First-principles data

orthorhombic Ir2CoNiRh2Al8 in #44; vdW-DF3-opt2 (remark: doubtful: it includes the strain energy of another functional's geometry); energy relative to the composition-weighted average of IrCoRhAl4 and IrNiRhAl4 in their Amm2 forms 0.834 meV per atom